First-principles data

Q: What does r2SCAN+rVV10 give for the (311) surface of thiospinel Cr2MgS4 (remark: may be polar)?
A: The surface energy is 1.1 J/m².

Q: What does RPBE give for rhombohedral UNbC2 (uranium niobium carbide) [R-3m] (compare: elements)?
A: The volume in RPBE is 13.13 Å³ per atom, the formation energy in RPBE is -0.433 eV per atom and the largest moment on an atom in RPBE is 0.48 μB.

Q: What does DFT-HSE06 give for monoclinic Y4MgS7 (yttrium magnesium sulfide) [Cm]?
A: The calculated least direct gap is 2.26 eV.

Q: What does r2SCAN+rVV10 give for monoclinic C6H6O8N4 [P21/c]?
A: The formation energy is -0.3 eV per atom.

Q: What does DFT-r2SCAN give for AgAuO2 [P21/c]?
A: The net magnetic moment is 0.0 μB per atom.

Q: What does r2SCAN+U give for tetragonal CaVO2 (calcium vanadium oxide) [I41/amd]?
A: The shear modulus is 91 GPa and the Young's modulus is 227 GPa.

Q: What does DFT-r2SCAN give for monoclinic Ca3RuO6 (calcium ruthenium oxide) [P21/c]?
A: The formation energy is -2.4 eV per atom.

Task: estimate the DFT-r2SCAN result for rhombohedral BaHgO2 (barium mercury oxide) [R-3m].
Answer: formation energy -1.8 eV per atom

Q: What does rev-vdW-DF2 give for Sr2Bi2S5 [Pnma]?
A: The formation energy is -1.2 eV per atom.

Task: estimate the DFT-r2SCAN result for Ta2Cr2C3 [R-3m] (no spin).
Answer: density 11.11 g/cm³, cohesive energy 6.82 eV/atom and states at Fermi level 0.481 per eV per atom

Task: estimate the DFT-r2SCAN result for the (201) surface of orthorhombic intermetallic Zr2Rh5Ga [Pbam].
Answer: work function 4.5 eV

Q: What does DFT-r2SCAN give for Zr2MnFe3 [P63/mmc]?
A: The density is 7.34 g/cm³, the energy above competing phases is 23 meV/atom, the cohesive energy is 4.94 eV/atom and the states at Fermi level is 0.38 per eV per atom.